First-principles data

ferroelectric o-phase (Pca21) Hf$_{0.5}$Zr$_{0.5}$O$_{2}$ (001) layer between two grounded O-terminated RuO$_{2}$ (100) contacts, 8 cation planes thick, ordered alloy, rutile RuO2 strained to fit the film, abrupt single-domain model, polarization counted from cubic fluorite, with 1/2 H added for each outermost cation at its top interface, polarized away from the top interface, at the interface that the polarization points away from / r2SCAN+rVV10 (remark: not checked against measurements; the film reconstructed here) / areal density of O-H bonds: 3.8 per nm² / shortest length of O-H bonds: 0.99 Å / mean length of O-H bonds: 0.99 Å